With HSE06, we obtain for triclinic strontium chromium oxide (Sr4Cr3O9) (#1) a sizes of the largest moments within atomic spheres (Cr) of 2.36 μB.